Relaxed structures from a DFT study of these cases:
- an O vacancy with added H near the interface of orthorhombic HfO2(100) on amorphous SiO2
- an O vacancy near the interface of orthorhombic HfO2(100) on amorphous SiO2

They can include metastable forms and reference structures, such as a clean host or a free molecule. Learned potentials proposed many of the starting structures, and made any amorphous part.

A periodic cell (HHf50O173Si37, charge +3), relaxed in r2SCAN:
261
Lattice="11.2608 0 0 0.0512 11.2991 0 0 0 25.829" pbc="T T T"
O 6.668 1.074 0.111
O 2.827 6.014 0.129
O 4.89 7.655 0.219
O 9.229 1.893 0.282
O 0.28 6.751 0.297
O 7.188 8.84 0.264
O 4.807 4.112 0.401
O 2.407 10.909 0.369
Hf 2.386 1.823 0.895
Hf 9.04 4.1 0.895
Hf 1.044 4.933 0.853
Hf 3.499 9.279 1.046
Hf 11.203 8.575 1.128
Hf 4.575 5.857 1.222
Hf 6.76 10.687 1.216
Hf 5.851 2.767 1.313
Hf 10.4 0.596 1.384
Hf 8.152 7.372 1.364
O 8.717 10.677 1.732
O 4.196 1.573 1.774
O 10.834 3.677 1.8
O 6.505 6.166 1.848
O 1.8 8.406 1.865
O 0.913 1.078 2.427
O 7.644 3.308 2.39
O 1.992 3.38 2.4
O 5.306 10.043 2.406
O 8.82 5.571 2.54
O 9.855 7.893 2.516
O 3.21 5.559 2.627
O 10.972 10.173 2.646
O 6.445 1.005 2.698
O 4.096 7.897 2.678
O 0.688 6.089 2.917
O 5.268 3.948 3.027
O 7.443 8.578 3.016
O 2.99 10.661 3.017
O 9.739 1.596 3.094
Hf 0.233 2.82 3.546
Hf 2.34 7.268 3.546
Hf 4.571 0.493 3.565
Hf 6.995 5.077 3.579
Hf 9.191 9.653 3.649
Hf 3.387 4.027 3.937
Hf 10.219 6.27 3.945
Hf 1.235 10.822 3.938
Hf 7.896 1.795 3.962
Hf 5.586 8.547 3.951
O 3.448 1.929 4.449
O 10.259 4.204 4.481
O 5.769 6.471 4.476
O 1.236 8.734 4.505
O 8.025 11.036 4.515
O 0.482 1.267 5.006
O 7.244 3.544 5.029
O 9.488 8.067 5.016
O 5.002 10.312 5.039
O 2.708 5.782 5.065
O 1.634 3.512 5.168
O 8.383 5.806 5.175
O 10.627 10.325 5.225
O 6.116 1.286 5.284
O 3.936 8.029 5.357
O 9.089 1.998 5.742
O 4.616 4.217 5.695
O 0.131 6.502 5.672
O 6.877 8.796 5.709
O 2.421 11.017 5.732
Hf 2.274 1.768 6.215
Hf 9.039 4.054 6.202
Hf 4.54 6.247 6.204
Hf 11.268 8.592 6.189
Hf 6.797 10.85 6.234
Hf 1.318 5.088 6.539
Hf 8.036 7.394 6.527
Hf 10.302 0.614 6.551
Hf 5.829 2.853 6.598
Hf 3.617 9.641 6.628
O 10.861 3.931 7.11
O 6.331 6.251 7.146
O 8.613 10.772 7.147
O 4.09 1.744 7.178
O 1.829 8.566 7.163
O 0.803 1.121 7.587
O 3.092 5.646 7.648
O 9.786 7.933 7.604
O 7.59 3.421 7.695
O 5.385 10.211 7.698
O 8.687 5.64 7.769
O 10.979 10.137 7.808
O 6.478 1.173 7.931
O 1.955 3.377 7.873
O 4.149 8.023 8.085
O 0.686 6.255 8.219
O 9.723 1.698 8.399
O 5.227 3.987 8.385
O 7.45 8.532 8.399
O 3.039 10.815 8.384
Hf 6.924 5.184 8.845
Hf 2.32 7.382 8.751
Hf 9.139 9.718 8.829
Hf 4.705 0.66 8.892
Hf 0.139 2.882 8.854
Hf 10.084 6.385 9.074
Hf 1.177 10.83 9.108
Hf 3.392 4.038 9.226
Hf 7.902 1.924 9.286
Hf 5.667 8.721 9.337
O 10.218 4.316 9.719
O 5.755 6.629 9.765
O 3.509 2.001 9.903
O 1.368 8.759 9.902
O 8.11 11.189 9.883
O 0.587 1.274 10.118
O 2.757 5.881 10.238
O 9.545 8.113 10.223
O 10.625 10.345 10.324
O 7.301 3.713 10.389
O 8.328 5.971 10.399
O 5.033 10.498 10.355
O 6.172 1.493 10.61
O 1.614 3.617 10.575
O 0.069 6.46 10.727
O 4.647 4.252 10.99
O 4.026 8.223 11.019
O 2.224 10.974 11.027
O 9.196 2.217 11.092
O 6.934 8.965 11.085
Hf 4.543 6.272 11.339
Hf 2.201 1.675 11.422
Hf 9.076 4.278 11.42
Hf 11.195 8.52 11.353
Hf 6.844 11.007 11.643
Hf 10.138 0.497 11.66
Hf 1.365 5.393 11.771
Hf 8.037 7.513 11.945
Hf 3.594 9.909 12.036
Hf 6.015 3.057 12.06
O 10.958 4.226 12.537
O 6.163 6.292 12.491
O 8.573 11.137 12.532
O 0.406 1.648 12.62
O 3.547 0.873 12.831
O 0.851 7.207 12.758
O 9.653 8.347 12.822
O 8.823 5.78 12.936
O 3.115 6.068 12.895
O 11.064 10.301 12.872
O 6.172 1.292 13.109
O 5.283 10.355 13.134
O 7.717 3.663 13.173
O 1.97 3.578 13.275
Si 0.383 3.046 13.415
O 4.596 3.4 13.487
H 0.683 7.362 13.699
O 2.595 9.444 13.687
Si 4.879 0.556 13.769
O 7.256 8.05 13.781
Si 10.231 9.394 13.957
Si 6.24 6.875 14.067
Si 8.156 4.928 14.179
Si 3.282 3.601 14.369
Si 3.346 6.433 14.508
O 4.765 7.199 14.595
O 0.217 8.697 14.741
O 11.07 2.841 14.849
O 6.838 5.598 14.855
Si 1.814 8.899 15.004
O 9.157 9.723 15.102
O 3.248 4.985 15.187
O 2.278 7.361 15.227
O 4.729 0.721 15.367
O 2.858 2.42 15.381
O 9.208 4.891 15.388
O 0.376 0.42 15.88
Si 11.035 1.885 16.164
Si 4.068 1.886 16.34
O 9.552 7.396 16.339
O 1.898 9.713 16.391
O 9.479 1.693 16.525
O 5.026 3.199 16.465
Si 9.243 8.986 16.581
Si 9.55 5.819 16.714
Si 0.649 10.56 17.02
O 7.466 3.173 17.218
O 10.94 5.186 17.244
O 0.578 2.702 17.292
O 10.546 9.693 17.27
O 7.839 9.172 17.394
Si 6.004 3.646 17.692
O 3.612 1.456 17.823
Si 8.658 2.271 17.796
O 8.546 5.601 17.926
O 6.035 5.216 18.114
Si 11.113 3.855 18.177
O 1.044 11.286 18.402
O 8.017 1.045 18.612
O 9.7 3.185 18.65
Si 7.324 5.844 18.931
Si 7.107 8.939 18.863
O 5.538 2.768 18.962
O 5.485 9.046 19.119
Si 4.228 1.883 19.294
O 7.371 7.408 19.264
O 0.767 4.22 19.423
O 1.298 6.857 19.65
O 10.059 0.008 19.819
Si 8.476 0.15 19.879
O 7.807 10.007 19.851
Si 0.39 10.925 19.85
O 4.678 0.543 20.045
O 0.547 9.338 19.967
O 7.492 5.07 20.334
O 3.082 8.729 20.34
O 3.295 2.695 20.354
Si 1.208 5.414 20.387
Si 1.549 8.217 20.505
Si 4.691 8.781 20.537
O 2.675 5.141 20.975
O 1.029 0.424 21.057
O 8.115 0.947 21.212
O 5.125 4.344 21.151
O 5.174 7.425 21.288
Si 3.612 3.92 21.407
Si 4.71 0.186 21.631
Si 6.626 4.635 21.63
O 0.174 5.518 21.632
O 5.092 9.917 21.627
O 1.059 7.949 22.037
O 7.291 3.295 22.216
O 3.3 0.44 22.327
Si 7.292 1.695 22.344
O 5.795 1.096 22.409
Si 1.721 0.653 22.483
O 6.51 5.786 22.774
Si 0.422 6.639 22.773
Si 5.449 7.014 22.831
O 3.44 3.658 23.007
O 1.425 2.131 23.083
O 4.071 6.679 23.612
O 10.318 6.784 23.625
O 1.246 10.886 23.605
O 8.081 1.394 23.735
O 6.135 8.218 23.708
O 1.57 6.219 23.822
Si 2.539 2.833 24.065
Si 2.792 6.951 24.597
O 3.319 1.722 24.932
O 2.613 8.475 25.126
Si 7.871 1.91 25.215
Si 10.094 6.43 25.198
Si 5.822 8.678 25.2
Si 1.121 11.065 25.183
O 1.863 3.56 25.422
O 10.589 4.766 25.441
O 7.375 3.41 25.585
O 5.152 10.102 25.605
O 0.562 1.232 25.724
O 8.556 5.881 25.771
O 9.59 7.978 25.801
O 11.124 10.233 25.82

A periodic cell (HHf50O173Si37, charge +2, net moment 1 μB), relaxed in r2SCAN:
261
Lattice="11.2608 0 0 0.0512 11.2991 0 0 0 25.829" pbc="T T T"
O 11.137 10.243 -0.001
O 6.678 1.091 0.116
O 2.845 6.027 0.144
O 4.908 7.66 0.217
O 9.241 1.914 0.286
O 0.3 6.77 0.307
O 7.205 8.856 0.26
O 4.823 4.137 0.405
O 2.419 10.922 0.373
Hf 2.389 1.844 0.911
Hf 9.049 4.123 0.909
Hf 1.059 4.953 0.878
Hf 11.22 8.592 1.147
Hf 3.516 9.296 1.053
Hf 4.59 5.875 1.249
Hf 6.773 10.702 1.223
Hf 5.859 2.79 1.323
Hf 10.408 0.617 1.397
Hf 8.167 7.392 1.375
O 8.729 10.701 1.73
O 4.202 1.597 1.774
O 10.843 3.697 1.807
O 6.522 6.189 1.856
O 1.818 8.427 1.87
O 0.924 1.099 2.432
O 7.651 3.329 2.395
O 2 3.404 2.401
O 5.305 10.064 2.395
O 8.832 5.593 2.545
O 9.866 7.913 2.524
O 3.212 5.58 2.642
O 6.449 1.024 2.699
O 4.115 7.906 2.661
O 10.982 10.195 2.651
O 0.7 6.115 2.927
O 5.273 3.981 3.025
O 7.452 8.612 3.004
O 2.997 10.682 3.022
O 9.747 1.617 3.096
Hf 4.577 0.518 3.575
Hf 0.243 2.844 3.561
Hf 7.004 5.101 3.598
Hf 2.366 7.295 3.568
Hf 9.206 9.674 3.664
Hf 5.599 8.568 3.949
Hf 7.901 1.815 3.973
Hf 3.395 4.058 3.965
Hf 10.234 6.289 3.962
Hf 1.243 10.844 3.952
O 3.456 1.959 4.45
O 10.265 4.224 4.481
O 5.776 6.498 4.479
O 1.238 8.754 4.507
O 8.029 11.057 4.508
O 0.49 1.292 5.01
O 7.247 3.563 5.033
O 9.494 8.087 5.017
O 5.01 10.33 5.028
O 2.71 5.809 5.083
O 1.638 3.542 5.17
O 8.393 5.822 5.176
O 10.639 10.344 5.226
O 6.122 1.306 5.282
O 3.919 8.055 5.312
O 9.1 2.018 5.736
O 4.618 4.248 5.709
O 0.131 6.518 5.691
O 6.879 8.812 5.695
O 2.426 11.041 5.732
Hf 2.278 1.804 6.231
Hf 9.046 4.072 6.216
Hf 4.534 6.299 6.231
Hf 11.283 8.605 6.207
Hf 6.796 10.871 6.24
Hf 8.039 7.411 6.533
Hf 10.308 0.636 6.559
Hf 5.826 2.875 6.616
Hf 1.324 5.111 6.576
Hf 3.618 9.658 6.618
O 10.867 3.951 7.118
O 6.339 6.253 7.141
O 8.619 10.797 7.127
O 4.094 1.737 7.172
O 1.852 8.563 7.168
O 0.82 1.129 7.59
O 9.79 7.945 7.596
O 7.607 3.423 7.692
O 3.093 5.672 7.656
O 5.378 10.232 7.682
O 8.685 5.655 7.768
O 10.982 10.149 7.792
O 6.482 1.18 7.928
O 1.963 3.401 7.861
O 4.211 7.991 7.994
O 0.702 6.281 8.264
O 9.731 1.696 8.395
O 5.246 3.971 8.391
O 7.448 8.573 8.354
O 3.04 10.789 8.39
Hf 2.393 7.395 8.784
Hf 9.136 9.732 8.812
Hf 4.704 0.668 8.899
Hf 0.17 2.883 8.869
Hf 6.921 5.192 8.853
Hf 10.094 6.379 9.076
Hf 1.175 10.814 9.106
Hf 7.907 1.933 9.286
Hf 3.407 4.084 9.275
Hf 5.679 8.722 9.319
O 10.205 4.288 9.699
O 5.881 6.702 9.798
O 3.493 1.972 9.904
O 1.289 8.731 9.854
O 8.1 11.192 9.875
O 0.577 1.251 10.117
O 9.485 8.127 10.187
O 2.556 5.863 10.271
O 10.602 10.352 10.302
O 7.285 3.71 10.397
O 8.339 5.943 10.385
O 5.012 10.486 10.353
O 6.161 1.485 10.602
O 1.571 3.575 10.58
O 11.141 6.416 10.846
O 3.905 8.191 10.841
O 2.199 10.934 11.029
O 9.186 2.206 11.082
O 4.585 4.163 11.059
O 6.915 8.979 11.076
Hf 4.466 6.22 11.225
Hf 11.142 8.527 11.323
Hf 2.189 1.667 11.412
Hf 9.081 4.274 11.412
Hf 10.114 0.489 11.65
Hf 6.827 11.002 11.635
Hf 1.315 5.398 11.807
Hf 7.992 7.479 11.894
Hf 3.571 9.857 11.995
Hf 5.999 3.039 12.072
O 6.123 6.248 12.425
O 8.555 11.128 12.531
O 0.378 1.605 12.631
O 10.931 4.186 12.571
O 0.994 7.345 12.657
O 3.52 0.847 12.823
O 9.632 8.286 12.815
O 11.029 10.258 12.845
O 8.8 5.763 12.925
O 3.102 6.017 12.892
O 6.149 1.257 13.105
O 5.255 10.323 13.106
O 7.723 3.627 13.175
O 1.97 3.51 13.265
Si 0.376 3.003 13.422
O 4.608 3.351 13.545
H 0.761 7.462 13.591
O 7.214 8.009 13.731
O 2.62 9.453 13.704
Si 4.848 0.52 13.751
Si 10.214 9.341 13.934
Si 6.2 6.824 13.992
Si 8.138 4.908 14.16
Si 3.268 3.567 14.373
Si 3.332 6.395 14.485
O 4.748 7.159 14.58
O 0.218 8.674 14.721
O 6.81 5.569 14.817
O 11.092 2.821 14.873
Si 1.82 8.878 14.991
O 9.152 9.686 15.09
O 3.21 4.954 15.188
O 2.27 7.336 15.207
O 4.708 0.684 15.356
O 2.841 2.396 15.403
O 9.185 4.877 15.38
O 0.387 0.399 15.893
Si 11.049 1.863 16.18
Si 4.063 1.852 16.333
O 9.551 7.375 16.344
O 1.888 9.672 16.396
O 9.493 1.666 16.545
O 5.029 3.161 16.468
Si 9.241 8.965 16.571
Si 9.541 5.796 16.7
Si 0.65 10.529 17.021
O 7.469 3.149 17.22
O 10.93 5.157 17.232
O 0.579 2.676 17.324
O 10.537 9.675 17.27
O 7.839 9.162 17.39
Si 6.004 3.62 17.685
O 3.623 1.426 17.827
Si 8.661 2.251 17.804
O 8.546 5.582 17.924
O 6.033 5.191 18.104
Si 11.105 3.841 18.183
O 1.05 11.253 18.406
O 8.014 1.031 18.628
O 9.694 3.172 18.663
Si 7.319 5.827 18.917
Si 7.111 8.928 18.858
O 5.543 2.754 18.966
O 5.493 9.054 19.13
O 7.357 7.391 19.248
Si 4.233 1.868 19.293
O 0.749 4.227 19.432
O 1.3 6.86 19.66
O 10.066 0.011 19.828
Si 8.481 0.133 19.888
O 7.829 9.981 19.852
Si 0.397 10.92 19.858
O 0.545 9.334 19.996
O 4.685 0.537 20.058
O 7.489 5.064 20.326
O 3.09 8.731 20.343
O 3.297 2.685 20.351
Si 1.207 5.415 20.393
Si 1.558 8.216 20.518
Si 4.7 8.783 20.546
O 2.679 5.133 20.963
O 1.037 0.428 21.06
O 8.113 0.914 21.23
O 5.126 4.336 21.151
O 5.184 7.426 21.294
Si 3.612 3.912 21.404
Si 4.713 0.186 21.645
Si 6.627 4.628 21.624
O 0.188 5.52 21.649
O 5.094 9.916 21.641
O 1.085 7.945 22.053
O 7.298 3.285 22.199
O 3.301 0.444 22.335
O 5.797 1.094 22.423
Si 7.297 1.688 22.352
Si 1.723 0.662 22.491
O 6.517 5.779 22.768
Si 0.443 6.64 22.793
Si 5.462 7.012 22.838
O 3.438 3.66 23.004
O 1.425 2.142 23.084
O 4.084 6.677 23.615
O 10.337 6.797 23.637
O 1.246 10.898 23.613
O 8.089 1.408 23.744
O 6.153 8.214 23.71
O 1.591 6.217 23.836
Si 2.537 2.845 24.074
Si 2.812 6.957 24.612
O 3.317 1.733 24.935
O 2.635 8.485 25.123
Si 7.881 1.929 25.225
Si 10.111 6.447 25.214
Si 5.839 8.685 25.202
Si 1.13 11.079 25.195
O 1.869 3.578 25.428
O 10.603 4.787 25.455
O 7.386 3.429 25.588
O 5.167 10.111 25.596
O 0.57 1.247 25.728
O 8.568 5.9 25.776
O 9.608 7.994 25.811

A periodic cell (HHf50O173Si37, charge +2, net moment 1 μB), relaxed in r2SCAN:
261
Lattice="11.2608 0 0 0.0512 11.2991 0 0 0 25.829" pbc="T T T"
O 9.629 7.978 -0.001
O 11.147 10.236 0.03
O 6.694 1.08 0.139
O 2.854 6.018 0.16
O 4.919 7.649 0.208
O 9.259 1.904 0.307
O 0.32 6.758 0.323
O 7.222 8.841 0.274
O 4.835 4.126 0.435
O 2.438 10.916 0.387
Hf 2.408 1.838 0.929
Hf 9.068 4.109 0.939
Hf 1.075 4.947 0.919
Hf 3.531 9.279 1.053
Hf 11.241 8.578 1.167
Hf 6.795 10.69 1.241
Hf 4.608 5.876 1.26
Hf 10.423 0.61 1.425
Hf 5.877 2.782 1.35
Hf 8.189 7.377 1.393
O 4.221 1.582 1.792
O 10.861 3.682 1.839
O 8.747 10.693 1.755
O 6.544 6.171 1.869
O 1.841 8.418 1.889
O 7.674 3.316 2.421
O 2.022 3.391 2.434
O 5.327 10.054 2.41
O 0.946 1.087 2.452
O 9.891 7.899 2.545
O 8.857 5.581 2.572
O 4.151 7.886 2.638
O 6.471 1.011 2.723
O 3.242 5.566 2.664
O 10.997 10.185 2.67
O 0.728 6.097 2.948
O 7.48 8.601 3.016
O 3.02 10.666 3.043
O 9.767 1.607 3.126
O 5.299 3.954 3.058
Hf 4.596 0.506 3.589
Hf 0.267 2.833 3.591
Hf 7.027 5.087 3.623
Hf 2.412 7.292 3.586
Hf 9.232 9.657 3.687
Hf 5.625 8.554 3.949
Hf 7.92 1.806 4.001
Hf 3.421 4.046 3.994
Hf 10.268 6.273 3.988
Hf 1.26 10.83 3.964
O 3.48 1.942 4.48
O 10.302 4.211 4.521
O 5.793 6.488 4.479
O 1.242 8.736 4.504
O 8.056 11.044 4.537
O 0.509 1.28 5.026
O 9.527 8.07 5.041
O 5.039 10.315 5.043
O 7.273 3.552 5.057
O 2.733 5.796 5.104
O 1.667 3.526 5.216
O 8.428 5.802 5.195
O 3.915 8.048 5.247
O 10.66 10.335 5.249
O 6.14 1.292 5.309
O 4.644 4.233 5.731
O 0.158 6.498 5.731
O 6.903 8.784 5.71
O 2.438 11.025 5.745
O 9.119 2.011 5.77
Hf 4.555 6.31 6.238
Hf 0.066 8.591 6.229
Hf 2.297 1.782 6.253
Hf 9.074 4.068 6.256
Hf 6.822 10.851 6.253
Hf 10.327 0.625 6.577
Hf 5.842 2.867 6.635
Hf 1.354 5.1 6.616
Hf 8.09 7.386 6.554
Hf 3.64 9.63 6.598
O 6.399 6.191 7.102
O 1.9 8.521 7.141
O 4.107 1.724 7.226
O 10.891 3.94 7.175
O 8.632 10.786 7.17
O 0.827 1.124 7.596
O 9.855 7.93 7.63
O 7.614 3.423 7.706
O 3.139 5.625 7.665
O 5.409 10.197 7.707
O 8.764 5.656 7.82
O 4.26 7.934 7.845
O 10.996 10.158 7.803
O 6.501 1.148 7.944
O 1.984 3.362 7.918
O 0.76 6.233 8.335
O 9.744 1.726 8.445
O 5.249 3.939 8.423
O 7.5 8.501 8.351
O 3.075 10.766 8.39
Hf 2.476 7.377 8.819
Hf 9.179 9.699 8.831
Hf 4.724 0.633 8.931
Hf 0.179 2.877 8.918
Hf 6.933 5.198 8.864
Hf 1.214 10.799 9.096
Hf 10.176 6.406 9.156
Hf 7.899 1.917 9.301
Hf 3.421 4.016 9.292
Hf 5.688 8.657 9.252
O 5.675 6.591 9.659
O 1.243 8.736 9.692
O 10.327 4.364 9.862
O 8.208 11.195 9.948
O 3.532 1.931 10.006
O 0.63 1.216 10.111
O 2.728 5.789 10.208
O 9.594 8.148 10.228
O 10.652 10.354 10.329
O 7.279 3.696 10.379
O 8.387 5.958 10.37
O 4.979 10.404 10.388
O 3.819 8.151 10.511
O 6.16 1.423 10.575
O 1.606 3.503 10.604
O 6.951 8.94 10.939
O 4.642 4.29 11.03
O 0.107 6.63 11.013
O 9.104 2.195 11.148
O 2.196 10.786 11.104
Hf 4.458 6.356 11.388
Hf 0.108 8.71 11.38
Hf 2.162 1.565 11.479
Hf 8.998 4.265 11.48
Hf 6.787 10.938 11.639
Hf 9.981 0.441 11.655
Hf 1.215 5.223 11.787
Hf 8.197 7.535 11.804
Hf 5.906 3.038 12.04
Hf 3.619 9.614 11.984
O 6.359 6.348 12.12
O 10.81 3.974 12.502
O 0.291 1.461 12.623
O 8.495 11.03 12.587
O 2.978 5.843 12.75
O 9.864 8.169 12.821
O 3.441 0.803 12.94
O 11.029 10.26 12.915
O 8.753 5.795 12.954
O 6.103 1.255 13.07
O 4.599 7.768 13.069
O 5.243 10.321 13.109
O 1.898 3.244 13.231
O 7.434 3.802 13.184
Si 0.275 2.865 13.41
O 4.503 3.314 13.508
Si 6.071 7.229 13.527
O 7.278 8.253 13.507
O 0.802 5.859 13.726
Si 4.836 0.502 13.758
Si 10.293 9.24 13.977
Si 7.779 5.149 14.118
O 2.586 9.827 14.072
H 2.272 10.745 14.127
Si 2.29 6.079 14.258
Si 3.162 3.453 14.354
O 6.431 6.001 14.569
O 0.301 8.589 14.75
O 10.998 2.682 14.868
O 2.918 4.857 15.105
O 2.617 7.428 15.078
O 9.197 9.599 15.096
Si 1.825 8.813 15.178
O 4.762 0.662 15.376
O 2.84 2.296 15.44
O 8.661 4.98 15.449
O 0.428 0.284 15.932
Si 11.039 1.748 16.191
Si 4.097 1.818 16.354
O 9.491 7.341 16.394
O 5.02 3.16 16.48
O 9.495 1.506 16.59
Si 9.185 8.927 16.599
O 1.808 9.491 16.638
Si 9.387 5.755 16.692
O 10.784 4.989 16.996
Si 0.585 10.458 17.132
O 7.47 3.067 17.216
O 0.566 2.611 17.3
O 10.45 9.646 17.345
O 7.77 9.147 17.39
Si 6.023 3.588 17.689
Si 8.647 2.155 17.81
O 3.676 1.374 17.851
Si 11.044 3.8 18.089
O 6.088 5.16 18.09
O 8.623 5.561 18.082
O 0.951 11.268 18.472
O 7.971 0.963 18.648
O 9.683 3.087 18.647
Si 7.058 8.905 18.868
O 5.553 2.756 18.987
Si 7.32 5.801 18.974
O 5.444 9.052 19.146
Si 4.258 1.85 19.319
O 0.665 4.318 19.306
O 7.298 7.372 19.258
O 1.266 6.891 19.659
Si 8.412 0.093 19.934
O 7.788 9.931 19.879
Si 0.331 10.93 19.938
O 10.048 11.287 19.941
O 4.738 0.548 20.117
O 0.515 9.348 20.063
O 3.287 2.66 20.349
Si 1.153 5.425 20.345
O 7.457 5.052 20.388
O 3.062 8.733 20.375
Si 1.534 8.22 20.552
Si 4.672 8.778 20.573
O 2.62 5.094 20.902
O 0.983 0.461 21.109
O 7.994 0.892 21.247
O 5.077 4.353 21.156
O 5.169 7.419 21.308
Si 3.567 3.904 21.393
O 0.165 5.506 21.631
Si 4.696 0.175 21.699
Si 6.573 4.613 21.666
O 5.063 9.902 21.678
O 1.076 7.917 22.081
O 7.216 3.262 22.247
O 3.264 0.44 22.337
Si 7.242 1.667 22.409
Si 1.694 0.668 22.529
O 5.753 1.057 22.542
O 6.477 5.762 22.809
Si 0.436 6.599 22.8
Si 5.445 7.013 22.855
O 3.394 3.67 22.996
O 1.401 2.143 23.13
O 4.063 6.689 23.621
O 1.236 10.888 23.641
O 10.337 6.756 23.653
O 6.159 8.211 23.714
O 8.099 1.405 23.765
O 1.587 6.18 23.845
Si 2.529 2.85 24.096
Si 2.796 6.943 24.625
O 3.325 1.738 24.943
O 2.619 8.471 25.14
Si 10.127 6.428 25.236
Si 5.859 8.678 25.21
Si 1.139 11.071 25.224
Si 7.897 1.921 25.251
O 1.881 3.574 25.463
O 10.623 4.771 25.49
O 7.401 3.42 25.617
O 5.185 10.101 25.607
O 0.585 1.24 25.756
O 8.586 5.883 25.799
